Simulation summary

NiO$_5$Pd$_4$ (space group P4$_2$/m), temperature: 300 / Boltzmann equation in the hybrid HSE06 / average phonon broadening relative to mode frequency at 300 K from the BTE with the HSE06 hybrid functional 0.42 % / wave-like tunneling fraction of κ$_L$ at 300 K from the Boltzmann transport equation with HSE06 0.51 %
Sr2Bi2ZnTi3O12 (space group C2) / HSE06 / computed minimum vertical gap between the valence and conduction bands 4.21 eV
PrHg6 (space group P4/mmm) / r2SCAN / ΔH$_f$ -0.26 eV per atom
AuDyIrLu (space group F$\bar{4}$3m) / r2SCAN (remark: 4f moments left out) / magnetic moment per atom 0.00 μ_B/atom